Mg2YRu2 (space group I4/mmm) by SevenNet-0 (machine-learned potential) → elastic constant C44 31.59 GPa, Poisson's ratio (Hill average) 0.389